Computed values

We ran WC on C at the B position (C_B) in orthorhombic Pd2B in Pnnm (1 in 8) (remark: doubtful: it includes the strain energy of another functional's geometry) and found that its substitution energy is 1.89 eV.
When Pt at the Pd position (Pt_Pd) (12-fold site) in tetragonal Pd5AgSi in P4/mmm (1 in 20) is calculated with GGA-PBEsol, the substitution energy is 0.19 eV.
When In at the Pd position (In_Pd) in tetragonal SrPdZnGe2 in I-4m2 (1 in 5) is calculated with PET-OMat-S (machine-learned potential), the substitution energy is 1.00 eV.
When Si at the As position (Si_As) in monoclinic In6N2P3As in Cm (1 in 4) is calculated with r²SCAN, the substitution energy is 1.92 eV.
When Rh at the Ga position (Rh_Ga) (6-fold site) in beta-Ga2O3 (1 in 12) is calculated with GGA-PBEsol, the substitution energy is 3.11 eV.
When Ga at the B position (Ga_B) in hexagonal CaNi4B in P6/mmm (1 in 6) is calculated with DFT-LDA (remark: doubtful: it includes the strain energy of another functional's geometry), the substitution energy is 1.52 eV.
When Mn at the Ta position (Mn_Ta) (site 2 of 2) in hexagonal TaZn3 in P63/mmc (1 in 12) is calculated with r²SCAN, the substitution energy is 0.53 eV.
We ran DFT-LDA on As at the S position (As_S) (site 2 of 2) in monoclinic Ag2In2S3Te in C2 (1 in 12) (remark: doubtful: it includes the strain energy of another functional's geometry) and found that its substitution energy is 1.78 eV.
When W substituting for Ti (8-fold site) in Ti5Si3 in P63/mcm (1 in 20) is calculated with r²SCAN, the substitution energy is 0.59 eV.
When Al at the Mn position (Al_Mn) in cubic MnGa4 in Im-3m (1 in 8) is calculated with r²SCAN+rVV10, the substitution energy is 3.06 eV.
When Hg substituting for In in La2InGe2 in P4/mbm (1 in 6) is calculated with r²SCAN+SOC (remark: doubtful: it includes the strain energy of another functional's geometry), the substitution energy is 0.15 eV.
When Si substituting for Sb (site 1 of 3) in Ga7P4Sb3 in Cm (1 in 9) is calculated with OFR2 (remark: doubtful: it includes the strain energy of another functional's geometry), the substitution energy is 0.13 eV.
We ran r²SCAN+rVV10 on S at a substitutional site (S_C) in 3R graphite (C) (1 in 50) and found that its substitution energy is 4.01 eV.
When Zn substituting for Li (6-fold site) in Li2MgCoF6 in R3 (1 in 8) is calculated with MS0 (remark: doubtful: it includes the strain energy of another functional's geometry), the substitution energy is 4.55 eV.
We ran r²SCAN-L on Bi substituting for Sb (site 3 of 3) in Ga6AlAs4Sb3 in Cm (1 in 9) (remark: doubtful: it includes the strain energy of another functional's geometry) and found that its substitution energy is 0.63 eV.
When Li at the Au position (Li_Au) (site 1 of 2) in tetragonal Au3Ag in I4/mmm (1 in 24) is calculated with GGA-PBEsol, the substitution energy is -1.07 eV.
When Al at the Sn position (Al_Sn) in monoclinic Cs2SrSn2S4 in C2/m (1 in 6) is calculated with r²SCAN (remark: doubtful), the substitution energy is -0.56 eV.
When O substituting for F (site 4 of 5) in NaZr2VF11 in C2/m (1 in 22) is calculated with DFT-LDA (remark: doubtful: it includes the strain energy of another functional's geometry), the substitution energy is 0.91 eV.
We ran PBEsol+D3(BJ) on Hg substituting for Al in H6AlO4I in C2/c (1 in 4) (remark: doubtful: it includes the strain energy of another functional's geometry) and found that its substitution energy is 9.12 eV.
When Cd at the Al position (Cd_Al) (next to 6 Al, 2 Mo, 2 Rh and 2 W) in tetragonal WMoRhAl5 in P4/mmm (1 in 20) is calculated with r²SCAN+SOC (remark: doubtful: it includes the strain energy of another functional's geometry), the substitution energy is 1.60 eV.
We ran GAM on C at the N position (C_N) (site 1 of 4) in trigonal GaAl4BN6 in P3 (1 in 18) and found that its substitution energy is 4.42 eV.
We ran GGA-PBEsol on Ca at the Cd position (Ca_Cd) in cadmoselite (CdSe) (1 in 18) and found that its substitution energy is -2.22 eV.
We ran HSE on Mo at the Ti position (Mo_Ti) in tetragonal SrTiIr in P4/nmm (1 in 8) (remark: doubtful: it includes the strain energy of another functional's geometry) and found that its substitution energy is 1.76 eV.
We ran HSE on Pb at the Bi position (Pb_Bi) in trigonal Sr3Pd4Bi2Sb2 in P-3m1 (1 in 8) and found that its substitution energy is -0.08 eV.